RPBE + a wind-force scattering model predicts that the jump of one solute Co atom into a neighboring Ru vacancy in Ru in P63/mmc (2.64 Å jump with fractional vector 0.33, 0.67, 0.5) (remark: the same calculation in r2SCAN missed its lab check; the functionals differ widely; its sign is often wrong in transition metals) has an electron-wind coefficient K, the wind's effective charge times the resistivity (negative if pushed along the electron flow) (current along the jump) of 125 μΩ cm.